Simulation summary

Compound  Case  Theory  Remark  Tilt of the tails from the surface normal [degrees]
uncovered β-Mo2N (001) surface  ordered monolayer of the carboxylic acid C19H38O2 (R-COOH → RCOO* + ½ H2, R = octadecyl), 5.54 molecules per square nanometre, with 1 in the computational cell  rev-vdW-DF2  this kind of calculation missed its lab check; r2SCAN+rVV10's magnetism here may be an artefact; such tilts were far too large  22
hydroxylated m-HfO2(-111) (terminal OH: 2.3 per nm², bridging OH: 2.3 per nm²)  ordered monolayer of the aminosilane C12H29NSi (O-H* + R-SiMe2(NMe2) → O-SiMe2R* + HNMe2, R = octyl), 2.29 molecules per square nanometre, with 1 in the computational cell  rev-vdW-DF2  this kind of calculation missed its lab check; such tilts were far too large  65
bare TiC(100)  ordered monolayer of the thiol C18H38S (R-SH → RS* + ½ H2, R = octadecyl), 5.36 molecules per nm², 1 per cell  rev-vdW-DF2  this kind of calculation missed its lab check; such tilts were far too large  24
bare Rh(111)  ordered monolayer of the phosphonic acid C11H25O4P (R-PO(OH)2 → RPO3H* + ½ H2, R = 11-hydroxyundecyl), 4.02 molecules per nm², 1 per cell  rev-vdW-DF2  this kind of calculation missed its lab check; such tilts were far too large  47
Re(0001) (clean surface)  ordered monolayer of the amine C10H6F17N (R-NH2 → RNH2*, R = 1H,1H,2H,2H-perfluorodecyl), 2.54 molecules per square nanometre, with 1 in the computational cell  rev-vdW-DF2  this kind of calculation missed its lab check; such tilts were far too large  52
Ru(0001) (clean surface)  ordered monolayer of the sulfonic acid C10H5F17O3S (R-SO3H → RSO3* + ½ H2, R = 1H,1H,2H,2H-perfluorodecyl), 2.27 molecules per square nanometre, with 1 in the computational cell  rev-vdW-DF2  this kind of calculation missed its lab check; such tilts were far too large  53
Al(111) (clean surface)  ordered monolayer of the thiol C6H5F9S (R-SH → RS* + ½ H2, R = 1H,1H,2H,2H-perfluorohexyl), 3.63 molecules per square nanometre, with 1 in the computational cell  rev-vdW-DF2  this kind of calculation missed its lab check; such tilts were far too large  38
Ag(111) (clean surface)  ordered monolayer of the alcohol C4H10O (R-OH → RO* + ½ H2, R = butyl), 4.63 molecules per square nanometre, with 1 in the computational cell  rev-vdW-DF2  this kind of calculation missed its lab check; such tilts were far too large  42
bare β-Ga2O3(010)  ordered monolayer of the carboxylic acid C9H18O2 (R-COOH → RCOO* + H*, R = octyl, H* on a surface anion), 1.46 molecules per nm², 1 per cell  rev-vdW-DF2  this kind of calculation missed its lab check; such tilts were far too large  93
clean AlN(10-10)  ordered monolayer of the phosphonic acid C18H39O3P (R-PO(OH)2 → RPO3H* + H*, R = octadecyl, H* on a surface anion), 3.24 molecules per square nanometre, with 1 in the computational cell  rev-vdW-DF2  this kind of calculation missed its lab check; such tilts were far too large; protons moved, so the layer isn't quite the equation's product  54
W(110) (clean surface)  ordered monolayer of the sulfonic acid C18H38O3S (R-SO3H → RSO3* + ½ H2, R = octadecyl), 4.72 molecules per square nanometre, with 1 in the computational cell  rev-vdW-DF2  this kind of calculation missed its lab check; such tilts were far too large  33
bare rutile SnO2(110)  ordered monolayer of the carboxylic acid C13H26O2 (R-COOH → RCOO* + H*, R = dodecyl, H* on a surface anion), 2.33 molecules per nm², 1 per cell  rev-vdW-DF2  this kind of calculation missed its lab check; sensitive to the slab's thickness; such tilts were far too large  67
clean (001) surface of monoclinic ZrO2  ordered monolayer of the alcohol C10H5F17O (R-OH → RO* + H*, R = 1H,1H,2H,2H-perfluorodecyl, H* on a surface anion), 1.86 molecules per square nanometre, with 1 in the computational cell  rev-vdW-DF2  this kind of calculation missed its lab check; such tilts were far too large; the reference surface relaxed to a lower form  67
bare tetragonal SrTiO3(001), SrO-ended  ordered monolayer of the amine C8H19N (R-NH2 → RNH2*, R = octyl), 3.3 molecules per nm², 1 per cell  rev-vdW-DF2  this kind of calculation missed its lab check; such tilts were far too large  56
bare Ir(111)  ordered monolayer of the phosphonic acid C11H23O3P (R-PO(OH)2 → RPO3H* + ½ H2, R = undec-10-enyl), 3.93 molecules per nm², 1 per cell  rev-vdW-DF2  this kind of calculation missed its lab check; such tilts were far too large  48
4H-SiC(0001), with one OH on each top Si atom  ordered monolayer of the aminosilane C8H21NSi (O-H* + R-SiMe2(NMe2) → O-SiMe2R* + HNMe2, R = butyl), 3.05 molecules per square nanometre, with 1 in the computational cell  rev-vdW-DF2  this kind of calculation missed its lab check; on the hexagonally stacked one of this polytype's two terraces; such tilts were far too large; the reference surface relaxed to a lower form  20
Cu(100) (clean surface)  ordered monolayer of the carboxylic acid C13H23F3O2 (R-COOH → RCOO* + ½ H2, R = 12,12,12-trifluorododecyl), 3.94 molecules per square nanometre, with 1 in the computational cell  rev-vdW-DF2  this kind of calculation missed its lab check; such tilts were far too large  46